Calculated properties

RPBE//rev-vdW-DF2 run on the reaction hfac* + NH3* → Hhfac* + NH2* on Ru(0001), Hhfac: hexafluoroacetylacetone (enol), hfac: hexafluoroacetylacetonate (remark: not checked against measurements) finished: reaction energy (each species adsorbed separately) = 0.36 eV